Simulation summary

SiMe3(NEt2) adsorbed on bare Mo(110) (molecular adsorption, coverage 0.89 nm⁻²) was studied in vdW-DF2 (remark: the same calculation in r2SCAN+rVV10 missed its lab check), where its adsorption energy (negative if bound) equals -0.58 eV. N at the Rh(111)/α-quartz SiO2(0001) coincidence interface with O-terminated SiO2 (one solute per 0.81 nm² of interface, lattice-matched at 13:4 surface cells with a 13.9° twist, mismatch strain of -1.5% and -1.5% taken up by SiO2) was studied in PBEsol (remark: the same calculation in r2SCAN missed its lab check; an idealized interface, with no sites tried inside the SiO2; the fracture surfaces are metastable; the bare oxygen-rich face may have a lower form), where its Rice-Wang change in the work of separation per solute atom (negative if embrittling) (solute on the Rh fracture surface) equals -1.26 eV. Within transition-state theory on HSE06-D3(BJ)//r2SCAN+rVV10, the reaction [C4H9O3P]H* + Ru(EtCp)2 → [C4H9O3P]Ru(EtCp)* + EtCpH (Ru(EtCp)2 = bis(ethylcyclopentadienyl)ruthenium) at a full inhibitor layer of butylphosphonic acid (bound by BuPO3H2 + OH* → PC4H10O3* + H2O; 3.4 per nm²) on amorphous SiO2 with 4.1 OH per nm² (1.45 nm² cell, gas at 10 Pa) (remark: not checked against measurements; an upper limit; assumes that the by-product leaves freely; from a constrained structure, not a true saddle; one patch of a glass that a learned potential made; the final products' energy is unknown; the slab has a lower form; with estimated vibrations) is found to have a log10 of the net rate per site in s⁻¹, ignoring competing reactions (150 °C) of -33.6, a log10 of the net rate per site in s⁻¹, ignoring competing reactions (250 °C) of -27.8 and a log10 of the net rate per site in s⁻¹, ignoring competing reactions (350 °C) of -23.8. Within r2SCAN, an In atom (neighbours O at 2.11, 2.13, 2.16, 2.19 and 2.19 Å; nearest metal Zn at 2.93 Å; 2.36 Å from the defect) at an O vacancy (charge +1; the missing O was bonded to 2 In and 2 Zn; nearest metals In at 1.9 Å, Zn at 2.1 Å, In at 2.4 Å, Zn at 2.5 Å and Zn at 3.5 Å) in amorphous oxide with a metal composition of In:Ga:Zn = 2:1:3 (remark: not checked against measurements; a learned potential made the glass; this method's Ga and In couplings were 30 to 70% too small in two measured radicals; the isotropic part lacks core polarization; this form is never the stable one in HSE06) is found to have an isotropic ¹¹⁵In hyperfine coupling of 66.1 MHz, a principal ¹¹⁵In hyperfine value (smallest in size) of 59.2 MHz, a principal ¹¹⁵In hyperfine value (middle in size) of 61.0 MHz and a principal ¹¹⁵In hyperfine value (largest in size) of 78.1 MHz. Mg substituting for Si paired with H at an interstitial site in beta-silicon nitride (charge 0, spin 1/2, about Cs symmetry, nucleus: Si with 4 N at 1.72 to 1.74 Å, 1.74 Å from the atom with the most spin) was studied in DD-PBE0 on HSE06 geometries, where its net spin on the atom (in its Voronoi cell) equals 0.001 electrons. *CH2C(CH2)N → *CH2CN + *CH2 on the Si-terminated (111) facet of NiSi2 was studied in harmonic transition-state theory on rev-vdW-DF2 (remark: this method missed its lab check on barriers), where its log10 of the forward rate constant in s⁻¹ (200 °C) equals -5.5, its log10 of the forward rate constant in s⁻¹ (300 °C) equals -2.2, its log10 of the forward rate constant in s⁻¹ (400 °C) equals 0.2 and its log10 of the backward rate constant in s⁻¹ (300 °C, per site at unit coverages) equals 6.5. Interstitial O in RuAl [Pm-3m] was studied in r2SCAN + defect scattering theory (remark: not checked against measurements), where its residual resistivity in the dilute limit equals 4.57 μΩ cm per at.%. Within transition-state theory on ωB97M-V//r2SCAN+rVV10, the reaction [C2H2N3]* + Mo(CO)6 → [C2H2N3]Mo(CO)5* + CO at a full inhibitor layer of 1,2,4-triazole (bound by triazole + OH* → C2H2N3* + H2O; 2.7 per nm²), less one molecule per cell, on a-Al2O3 (7.2 OH/nm²) (in-plane cell area 1.11 nm², pressure of the gas 10 Pa) (remark: not checked against measurements; an unconfirmed saddle; one patch of a glass that a learned potential made; the separated products may be too high; the slab has a lower form; with estimated vibrations) is found to have a log10 of the net rate per site in s⁻¹, ignoring competing reactions (150 °C) of -9.8, a log10 of the net rate per site in s⁻¹, ignoring competing reactions (250 °C) of -7.9 and a log10 of the net rate per site in s⁻¹, ignoring competing reactions (350 °C) of -6.5. Within CCSD(T)//ωB97X-D3(BJ), the gas-phase DEA reaction AsOBr3 + e⁻ → AsBr3 + O⁻ (remark: not checked against measurements) is found to have a thermochemical threshold energy at 0 K of 1.76 eV. A C atom (in C9H10O3Ru; bonded to 3 C, and to Ru of the surface) of reacted tricarbonyl(2,3-dimethylbutadiene)ruthenium (split into C8H10O2Ru (on Ru) and CO (on Ru)) on uncovered (0001) face of ruthenium (adsorbate coverage of 0.99 per nm²) was studied in r2SCAN ΔSCF on r2SCAN+rVV10 geometries (remark: not checked against measurements; other products may be lower), where its core-level C 1s binding-energy shift (relative to C bonded to 3 C and Ru in gaseous Ru(dmbd)(CO)3, after adding the adsorbate-free surface's work function) equals -1.62 eV, its initial-state part of the C 1s shift (relative to C bonded to 3 C and Ru in gaseous Ru(dmbd)(CO)3, after adding the adsorbate-free surface's work function) equals 1.08 eV and its final-state (screening) part of the C 1s shift (relative to C bonded to 3 C and Ru in gaseous Ru(dmbd)(CO)3, after adding the adsorbate-free surface's work function) equals -2.70 eV. The etch step CCl4(g) → CCl3 (near the surface, with no covalent bond to it) + Cl (on 1 Hf), where the CCl3 is held as a cation (CCl4 breaking its C-Cl bond) on clean surface of amorphous HfO2 (A = 1.19 nm² per surface cell) was studied in transition-state theory on RPBE//r2SCAN+rVV10 (remark: not checked against measurements; one patch of a glass that a learned potential made), where its log10 of the rate of crossing the barrier in s⁻¹ (from the gas at 1 Torr, per free site, 250 °C) equals -5.4 and its log10 of the rate of crossing the barrier in s⁻¹ (from the gas at 1 Torr, per free site, 600 °C) equals -2.3. the gas-phase dissociation GaMe(NEt2) → GaMe + NEt2 was studied in B2GP-PLYP-D3(BJ)//ωB97X-D3(BJ) (remark: not checked against measurements), where its bond dissociation energy at 0 K equals 1.61 eV. breithauptite (nickel antimonide) was studied in LAK (remark: not checked against measurements), where its product ρλ of resistivity and mean free path (constant mean free path, along a) equals 10.4 ×10⁻¹⁶ Ω m², its product ρλ of resistivity and mean free path (constant mean free path, along c) equals 10.8 ×10⁻¹⁶ Ω m² and its product ρλ of resistivity and mean free path (constant mean free path, averaged over directions) equals 10.5 ×10⁻¹⁶ Ω m². Within harmonic transition-state theory on r2SCAN+rVV10//rev-vdW-DF2, COOH* → CO* + OH* on the Si-terminated (10-11) surface of hexagonal MoSi2 (remark: the same calculation in rev-vdW-DF2 missed its lab check on barriers; the surface itself rearranges) is found to have a log10 of the forward rate constant in s⁻¹ (200 °C) of 2.8, a log10 of the forward rate constant in s⁻¹ (300 °C) of 4.7 and a log10 of the forward rate constant in s⁻¹ (400 °C) of 5.9. Within r2SCAN ΔSCF, N on Si's site next to interstitial O in diamond cubic Si [Fd-3m] (charge -1, atom: Si with 1 O at 1.62 Å, 1 N at 1.78 Å and 2 Si at 2.34 to 2.43 Å, 1.6 Å from the defect) (remark: such values missed their lab check; one k-point can split like atoms by about 0.3 eV; the frozen core may make Si's shifts 10 to 20% too large) is found to have a core-level Si 2p binding-energy shift (relative to the perfect crystal) of 1.19 eV, an initial-state part of the Si 2p shift (relative to the perfect crystal) of 0.72 eV and a final-state (screening) part of the Si 2p shift (relative to the perfect crystal) of 0.47 eV. Within ωB97X-D3(BJ), the reactant complex of the gas-phase ligand exchange RhH(CO)4 + AlCl3 → RhCl(CO)4 + AlHCl2 (singlet) is found to have a Rh-H distance (bond that the reaction breaks) of 1.57 Å, a Rh-H Mayer bond order (bond that the reaction breaks) of 0.82, a Al-Cl distance (bond that the reaction breaks) of 2.13 Å, a Al-Cl Mayer bond order (bond that the reaction breaks) of 1.10, a Rh-Cl distance (bond that the reaction forms) of 3.75 Å and a Rh-Cl Mayer bond order (bond that the reaction forms) of 0.00. Within LAK on r2SCAN geometries, a Ga atom (bonded to 4 O at 1.81 to 1.91 Å) in In-Ga-O in the amorphous phase (In:Ga at. ratio 1:1) (non-defective cell, melt-quench realization 2) (remark: such values missed their lab check; a learned potential made the glass) is found to have a quadrupole coupling C_Q of ⁷¹Ga of -19.7 MHz. a single cobalt adatom on copper (111) subjected to 1.5% in-plane biaxial compression was studied in PBEsol (remark: the same calculation in r2SCAN+rVV10 missed its lab check on metal adatoms), where its adsorption energy from the free atom (negative if bound) equals -3.290 eV. Within PW6B95-D3(BJ)//ωB97X-D3(BJ), the gas-phase reaction Si(CH3)3(NHSi(CH3)3) + SiH(OSiH3)3 → Si(CH3)3(Si(OSiH3)3) + Si(CH3)3(NH2) (second reactant: a molecular model of a hydride; surface modeled: silica) (remark: not checked against measurements) is found to have a reaction enthalpy at 298 K of 81.1 kJ/mol. Within harmonic transition-state theory on optB88-vdW//rev-vdW-DF2, the transfer of one oxygen atom from adsorbed MoO2(NH) to the Mo/N-terminated β-Mo2N(001) surface to leave adsorbed MoO(NH) (remark: the same calculation in rev-vdW-DF2 missed its lab check on barriers; the saddle has no imaginary mode on a rigid slab) is found to have a log10 of the forward rate constant in s⁻¹ (200 °C) of 3.3, a log10 of the forward rate constant in s⁻¹ (300 °C) of 5.0, a log10 of the forward rate constant in s⁻¹ (400 °C) of 6.2 and a log10 of the backward rate constant in s⁻¹ (300 °C, per site at unit coverages) of 6.4. An O atom (bonded to 3 In and 1 Zn; 3.62 Å from the defect) at an O vacancy (charge 0; the missing O was bonded to 1 In and 3 Zn; nearest metals In at 1.5 Å, Zn at 2.0 Å, Zn at 2.1 Å, Zn at 2.2 Å and Ga at 3.9 Å) in amorphous InGaZnO4 (a-InGaZnO4) was studied in HSE06 on r2SCAN geometries (remark: such values missed their lab check; a learned potential made the glass), where its quadrupole coupling C_Q of ¹⁷O equals -2.16 MHz. Within r2SCAN ΔSCF on r2SCAN+rVV10 geometries, a C atom (bonded to 2 O and C) of intact adsorbed acetic acid on bare Si0.5Ge0.5(100), with buckled dimers (p(2×2)) (coverage 0.82 per nm²) (remark: not checked against measurements; one random arrangement of the alloy; less sure, as electrons probably drifted into a level that the hole pulls down) is found to have a core-level C 1s binding-energy shift (relative to C bonded to 2 O and C in gaseous AcOH) of -1.75 eV and a final-state (screening) part of the C 1s shift (relative to C bonded to 2 O and C in gaseous AcOH) of -4.30 eV. a Si dangling bond (backed by two N and one O) with P in place of the Si near the interface of SiO2 on Si3N4 (0.7 Å into the amorphous Si3N4 from interface 2) was studied in r2SCAN (remark: one site in one model; not checked against measurements), where its passivation reaction energy (negative if exothermic) exchanging atoms with black P and Si (Fermi level at mid-gap of amorphous Si3N4) equals 0.48 eV. Within ωB97X-D3(BJ), gaseous AlHMe⁻ (singlet, anion of: hydrido(methyl)aluminium) is found to have a Al-H distance (center to ligand) of 1.701 Å, a Al-C distance of 2.052 Å and a C-Al-H angle of 96 degrees.